Calculations on a GaGe2Bi(110) slab in #122 (6.4 Å thin film) with r2SCAN+SOC yield a surface formation energy of 0.61 J m⁻².